crystal & space group & system & theory & remark & result \\
\hline
β-Ga2O3 & C2/m & interstitial O next to interstitial O, charge -2, Ci symmetry & RPBE at r²SCAN's lattice & - & length of the defect's O-O bond 1.432 angstrom \\
HI* + O* → OH* + I* step on the Si-terminated (10-12) facet of TaSi2 & - & - & r²SCAN+rVV10//rev-vdW-DF2 & not checked against measurements; the surface itself rearranges & energy of reaction with all species adsorbed separately -1.15 eV \\
reaction RuH2(PF3)2* → RuH2(PF3)* + PF3* on Ru/Si-terminated CsCl-type RuSi(110) & - & - & harmonic transition-state theory on rev-vdW-DF2 & this method missed its lab check on barriers; the barrier may be too low, as DFT didn't follow the whole path & log10 k_f(200 °C) in s⁻¹ 1.6; log10 k_f(300 °C) in s⁻¹ 3.4; log10 k_f(400 °C) in s⁻¹ 4.7; log10 of the backward rate constant in site⁻¹ s⁻¹ at 300 °C and unit coverages 3.6 \\
amorphous multicomponent oxide with In, Ga and Zn cations in a mole ratio of 4:1:1 & - & O atom (neighbours Zn at 1.92 Å (which has 5 O), In at 2.00 Å (5 O), In at 2.06 Å (6 O)), defect-free, quenched sample 2, 1 eV broadening, energy scale calibrated to ZnO's measured peak & r²SCAN with a full core hole & not checked against measurements; a learned potential made the glass & O K-edge absorption intensity at the top of peak 1 of 3 (as a cross section) 0.78 Mb; absolute height of the 2nd of 3 peaks in the oxygen K-edge absorption spectrum 0.86 Mb; O K-edge XANES intensity at the top of peak 3 of 3 (as a cross section) 0.55 Mb \\
Na atom inserted into amorphous W2C & - & relaxed from the largest voids, mean over sites & PBEsol on r²SCAN geometries & not checked against measurements; a learned potential made the glass; the glass settled further at some sites & solution energy with bulk sodium as the reference state 2.57 eV \\
4H-SiC & P63mc & interstitial Co, net spin 2 μB at charge +1 and 1 μB at charge 0, in a metastable form at charge +1 & r²SCAN + one-dimensional multiphonon theory with HSE06 coupling & one charge is never the lowest (negative U); from an extrapolated curve; other routes probably dominate; such values missed their lab check badly, and real capture can be far faster & σ_n (direct multiphonon, 300 K, q = +1) 6.3e-22 cm² \\
ScF3(100) (5-fold-coordinated site) & - & reaction Sc* + F* + Al(CH3)3(g) → Sc(CH3)* + AlF(CH3)2(g) at a top Sc atom (originally bonded to 5 F), 1.62 nm² cell & rev-vdW-DF2//r²SCAN+rVV10 & not checked against measurements; a state may be metastable & energy change on ligand uptake 0.84 eV \\
electron-attachment-induced C2H4 loss from gas-phase TaCl5(C2H4) giving TaCl5⁻ & - & - & r²SCAN-D4//ωB97X-D3(BJ) & not checked against measurements & reaction threshold energy from thermochemistry at 0 K -2.08 eV \\
Y-doped, O-deficient tetragonal HfO2 (P42/nmc) with Y on 12.5% of cation sites and compensating vacancies on 3.12% of O sites & - & clamped to the polar phase's (111) plane at +2% biaxial strain, in its own lowest orientation, one quasi-random Hf28Y4O62 cell & DFT (r2SCAN) & the same calculation in r2SCAN+rVV10 missed its lab check; the tetragonal cell is distorted, and is tetragonal only on average & ε_r^S (static, mean) 34.9; clamped out-of-plane static dielectric constant, with the fourfold axis tilted about 55° from the normal 26.5; smallest principal component of the clamped static dielectric tensor 25.6; intermediate principal value of the clamped static dielectric tensor 32.2; maximum principal static dielectric constant, strain-clamped 47.0 \\
gaseous Si(GeH3)(OMe)3 & - & name: (germyl)trimethoxysilane & B2GP-PLYP-D3(BJ)//ωB97X-D3(BJ) & not checked against measurements; the ion is at best metastable & electron affinity (adiabatic) -0.66 eV; VDE of the anion 0.82 eV \\
gaseous HfCp(OMe) & - & name: (cyclopentadienyl)(methoxo)hafnium & r²SCAN-D4//ωB97X-D3(BJ) & not checked against measurements & vertical IP 6.37 eV; AIE 5.77 eV; vertical electron affinity 0.29 eV; electron affinity (adiabatic) 0.34 eV; VDE of the anion 0.33 eV \\
α-cristobalite SiO2(101) with 2.4 OSiMe3 and 2.4 OH per nm² & - & recoil ejection of CH3 from the surface, kick along the outward normal to the group CH3 as a whole, which has 1 C-Si bond to the surface and whose C lies 1.00 Å below the highest atom, 1.63 nm² cell at 0 K, one trajectory after a recoil of 5.055 eV & r²SCAN molecular dynamics & - & potential energy change at 108.26 fs 4.19 eV \\
sphalerite-type AlN with Ca and Ta occupying 33.3% and 16.7% of the cation sublattice, respectively & - & stress-free, one quasi-random Al24Ca16Ta8N48 cell & r²SCAN+rVV10 & - & mean atomic charge of Al from Bader analysis 2.47 e; mean atomic charge of Ta from Bader analysis 2.42 e; mean atomic charge of Ca from Bader analysis 1.44 e; mean atomic charge of N from Bader analysis -2.12 e \\
β-Si3N4 & P6_3/m & substitutional P on the N site, charge +2, on the N site with 3 Si at 1.73 Å, atom: N with 1 P at 1.85 Å and 3 Si at 1.92 Å, 1.8 Å from the defect & DFT (r2SCAN) & - & QTAIM atomic charge of N in the ground state -2.15 e; change in N Bader charge relative to the perfect crystal 0.16 e \\
substitutional nitrogen impurity (N_O) in an amorphous oxide of In and Ga in the atomic ratio 2:1 & - & at an O site originally bonded to In at 2.14 Å, In at 2.16 Å, In at 2.20 Å, In at 2.38 Å, Fermi level at the conduction band minimum, against ½N2 and ½O2 & DFT (r2SCAN) & a learned potential made the glass; not checked against measurements, and a related check on crystals missed; one site in one model & E_f (q = +1) 5.02 eV; E_f (q = -1) 4.02 eV \\
amorphous-phase Si2N2O & - & one H2O molecule, at one cell's bottleneck, in a ring of 7 Si, 5 N and 2 O atoms, centred 1.89 Å from the nearest atom of the undisturbed glass, closest contact H to O 1.29 Å, at the transition state & r²SCAN+rVV10 & a learned potential made the glass; for the intact gas, which may also react with the glass & QTAIM charge of the molecule -0.16 e; largest bond distance within the molecule 1.030 angstrom; max. glass-atom displacement 0.48 angstrom; glass-network distortion energy ΔE_dist 2.59 eV \\